When GaP (F-43m) is measured, the smallest direct gap is 2.9 eV (0 K). According to HSE06@PBE, zinc-blende GaP in F-43m has a calculated smallest direct gap of 2.431 eV.

At the HSE03 level, MoSeTe in P63mc shows a calculated smallest direct gap of 1.485 eV.